a two-Si-backed N dangling-bond trap near Si₃N₄ on polar-face GaN (3.3 Å into the amorphous Si3N4 from interface 2, the N face, (000-1), of GaN against Si3N4, total charge 0, reaction: N-H → bare N + H on a nearby anion) was studied in r2SCAN + transition-state theory with a kT/h prefactor (remark: one path at one site in one model; the reactants have a lower arrangement; not checked against measurements), where its log10 of the forward rate constant (s⁻¹) from the ZPE-corrected barrier at 125 °C equals -7.1 and its log10 of the forward rate constant (s⁻¹) from the ZPE-corrected barrier at 400 °C equals 1.3. Within HSE06 + transition-state theory with a kT/h prefactor, oxygen vacancy near the a-Al₂O₃/a-In₃GaZn₂O₈ interface (0.6 Å into the amorphous In3GaZn2O8 from interface 2, total charge +2, reaction: H in the O vacancy + H on a nearby anion → the vacancy + H2) (remark: one path at one site in one model; the reactants have a lower arrangement; not checked against measurements) is found to have a log10 of the forward rate constant (s⁻¹) from the ZPE-corrected barrier at 125 °C of -0.5 and a log10 of the forward rate constant (s⁻¹) from the ZPE-corrected barrier at 400 °C of 5.2. Within r2SCAN + transition-state theory with a kT/h prefactor, V_O near the a-Al₂O₃/β-Ga₂O₃(2̄01) interface (3.3 Å into the β-Ga2O3 from interface 1, total charge +1, reaction: H in the O vacancy → the vacancy + H on a nearby anion) (remark: one path at one site in one model; not checked against measurements) is found to have a log10 of the forward rate constant (s⁻¹) from the ZPE-corrected barrier at 125 °C of -17.3 and a log10 of the forward rate constant (s⁻¹) from the ZPE-corrected barrier at 400 °C of -4.7. a dangling bond on a Si atom bound to one other Si and two O atoms in the vicinity of the SiO₂ interface on (110) Si₀.₇₅Ge₀.₂₅ pseudomorphic to Si (1.4 Å into the amorphous SiO2 from interface 1, total charge 0, reaction: Si-H → bare Si + H in a nearby bond) was studied in HISS + transition-state theory with a kT/h prefactor (remark: one path at one site in one model; the bonds that change differ from those named; a lower spin state wasn't relaxed; the same calculation in HSE06 missed its lab check), where its log10 of the forward rate constant (s⁻¹) from the ZPE-corrected barrier at 125 °C equals -28.9, its log10 of the forward rate constant (s⁻¹) from the ZPE-corrected barrier at 400 °C equals -11.6, its common logarithm of the zero-point-corrected back-reaction rate in s⁻¹ at 125 °C equals 4.5 and its common logarithm of the zero-point-corrected back-reaction rate in s⁻¹ at 400 °C equals 8.2. Within r2SCAN + transition-state theory with a kT/h prefactor, a near-interface Si dangling bond with three Si back-bonds at SiO₂/Si(001) (0.7 Å into the Si from interface 2, total charge 0, reaction: Si-H → bare Si + H on a nearby anion) (remark: one path at one site in one model; the same calculation in HSE06 missed its lab check) is found to have a log10 of the forward rate constant (s⁻¹) from the ZPE-corrected barrier at 125 °C of -16.6 and a log10 of the forward rate constant (s⁻¹) from the ZPE-corrected barrier at 400 °C of -4.3. dangling bond on a silicon atom with two Si and one O nearest neighbors, in the vicinity of the HfSiO₄/Si(001) interface (0.7 Å into the Si from interface 1, the upper (001) face of Si against HfSiO4, total charge 0, reaction: Si• + H2 → Si-H + H) was studied in r2SCAN+rVV10 + transition-state theory with a kT/h prefactor (remark: one path at one site in one model; the released atom ends up bonded, not free; the same calculation in HSE06 missed its lab check), where its log10 of the forward rate constant (s⁻¹) from the ZPE-corrected barrier at 125 °C equals 6.3 and its log10 of the forward rate constant (s⁻¹) from the ZPE-corrected barrier at 400 °C equals 9.2. Within HSE06 + transition-state theory with a kT/h prefactor, a regular near-interface Ge-Ge bond in a nitrided-GeO₂/Ge(001) stack (1.1 Å into the Ge from interface 2, total charge 0, reaction: Ge-Ge + H2 → Ge-H + H-Ge) (remark: one path at one site in one model; not checked against measurements) is found to have a log10 of the forward rate constant (s⁻¹) from the ZPE-corrected barrier at 125 °C of -20.0, a log10 of the forward rate constant (s⁻¹) from the ZPE-corrected barrier at 400 °C of -6.3, a common logarithm of the zero-point-corrected back-reaction rate in s⁻¹ at 125 °C of -9.0 and a common logarithm of the zero-point-corrected back-reaction rate in s⁻¹ at 400 °C of 0.2. A Si dangling bond (backed by three Si, a model of the Pb1 centre) near the interface of Si4O5N2 on Si(001) (1.0 Å into the Si from interface 2, total charge 0, reaction: Si-H + H2O → Si-OH + H2) was studied in r2SCAN+rVV10 + transition-state theory with a kT/h prefactor (remark: one path at one site in one model; the bonds that change differ from those named; not checked against measurements), where its log10 of the forward rate constant (s⁻¹) from the ZPE-corrected barrier at 125 °C equals -11.5 and its log10 of the forward rate constant (s⁻¹) from the ZPE-corrected barrier at 400 °C equals -1.3. Within HISS + transition-state theory with a kT/h prefactor, a Si DB backed by three C atoms near the interface of SiO₂ with the polar faces of 4H-SiC, interface model 2 (0.7 Å into the 4H-SiC from interface 1, the Si face, (0001), of 4H-SiC against SiO2, total charge 0, reaction: Si• + H2 → Si-H + H) (remark: one path at one site in one model; the same calculation in HSE06 missed its lab check) is found to have a log10 of the forward rate constant (s⁻¹) from the ZPE-corrected barrier at 125 °C of 7.2 and a log10 of the forward rate constant (s⁻¹) from the ZPE-corrected barrier at 400 °C of 9.8. Within RPBE + transition-state theory with a kT/h prefactor, a regular In-O bond near the interface of amorphous Al2O3 on amorphous InGaZnO4 (3.3 Å into the amorphous InGaZnO4 from interface 2, total charge 0, reaction: In-O + NH3 → In-NH2 + H-O) (remark: one path at one site in one model; not checked against measurements) is found to have a log10 of the forward rate constant (s⁻¹) from the ZPE-corrected barrier at 125 °C of 0.8, a log10 of the forward rate constant (s⁻¹) from the ZPE-corrected barrier at 400 °C of 6.0, a common logarithm of the zero-point-corrected back-reaction rate in s⁻¹ at 125 °C of 6.1 and a common logarithm of the zero-point-corrected back-reaction rate in s⁻¹ at 400 °C of 9.1. Within HISS + transition-state theory with a kT/h prefactor, a threefold-coordinated Si atom with one dangling bond and three N neighbours, near the interface between Si₃N₄ and the polar faces of Al₀.₂₅Ga₀.₇₅N (1.0 Å into the amorphous Si3N4 from interface 2, the N face, (000-1), of Al0.25Ga0.75N against Si3N4, total charge 0, reaction: among the atoms of Si• + HCl, a step that breaks N-Si and Si-H and forms N-H and Si-Cl) (remark: one path at one site in one model; a more direct path may be much lower; the dangling bond's spin starts on another atom; not checked against measurements) is found to have a log10 of the forward rate constant (s⁻¹) from the ZPE-corrected barrier at 125 °C of -0.3 and a log10 of the forward rate constant (s⁻¹) from the ZPE-corrected barrier at 400 °C of 5.3. an O vacancy near the interface of amorphous HfO2 on amorphous InGa3Zn2O8 (0.1 Å into the amorphous HfO2 from interface 2, total charge +2, reaction: H in the O vacancy + H on a nearby anion → the vacancy + H2) was studied in r2SCAN + transition-state theory with a kT/h prefactor (remark: one path at one site in one model; the reactants have a lower arrangement; not checked against measurements), where its log10 of the forward rate constant (s⁻¹) from the ZPE-corrected barrier at 125 °C equals 6.0 and its log10 of the forward rate constant (s⁻¹) from the ZPE-corrected barrier at 400 °C equals 9.0. a near-interface Si dangling bond with three Si back-bonds at HfO₂/Si(001) (0.7 Å into the Si from interface 2, the lower (001) face of Si against HfO2, total charge 0, reaction: Si• + H2 → Si-H + H) was studied in HISS + transition-state theory with a kT/h prefactor (remark: one path at one site in one model; the bonds that change differ from those named; the released atom ends up bonded, not free; the same calculation in HSE06 missed its lab check), where its log10 of the forward rate constant (s⁻¹) from the ZPE-corrected barrier at 125 °C equals 3.2, its log10 of the forward rate constant (s⁻¹) from the ZPE-corrected barrier at 400 °C equals 7.4, its common logarithm of the zero-point-corrected back-reaction rate in s⁻¹ at 125 °C equals 3.2 and its common logarithm of the zero-point-corrected back-reaction rate in s⁻¹ at 400 °C equals 7.4. an As_2O≡Ga• centre near the interface of Al₂O₃ on cation-terminated In₀.₅Ga₀.₅As(001) (0.5 Å into the In0.5Ga0.5As from interface 1, the upper cation-terminated (001) face of In0.5Ga0.5As against Al2O3, total charge +1, reaction: Ga-H + H in a bond of the channel → bare Ga + H2) was studied in HSE06 + transition-state theory with a kT/h prefactor (remark: one path at one site in one model; the bonds that change differ from those named; the reactants have a lower arrangement; not checked against measurements), where its log10 of the forward rate constant (s⁻¹) from the ZPE-corrected barrier at 125 °C equals 3.4 and its log10 of the forward rate constant (s⁻¹) from the ZPE-corrected barrier at 400 °C equals 7.5. an O vacancy near the interface of amorphous ZrO2 on amorphous SiO2 (0.3 Å into the amorphous ZrO2 from interface 1, total charge +2, reaction: H in the O vacancy + H on a nearby anion → the vacancy + H2) was studied in r2SCAN + transition-state theory with a kT/h prefactor (remark: one path at one site in one model; the reactants have a lower arrangement; not checked against measurements), where its log10 of the forward rate constant (s⁻¹) from the ZPE-corrected barrier at 125 °C equals -6.6 and its log10 of the forward rate constant (s⁻¹) from the ZPE-corrected barrier at 400 °C equals 1.6. an O vacancy near the interface of HfO2/SiO2 on Si0.75Ge0.25(001) strained to Si (0.3 Å into the Si0.75Ge0.25 from interface 1, the upper (001) face of Si0.75Ge0.25 against SiO2, total charge 0, reaction: among the atoms of Si-Si + HCl, a step that breaks Si-Si and O-H and forms Si-H and Si-H) was studied in r2SCAN + transition-state theory with a kT/h prefactor (remark: one path at one site in one model; a more direct path may be much lower; not checked against measurements), where its log10 of the forward rate constant (s⁻¹) from the ZPE-corrected barrier at 125 °C equals -8.1 and its log10 of the forward rate constant (s⁻¹) from the ZPE-corrected barrier at 400 °C equals 0.7.